α-Li₂O
functional: LAK
single-crystal elastic constant C44: 62.4 GPa
single-crystal elastic constant C66: 62.4 GPa
experiment: C44 = 67 GPa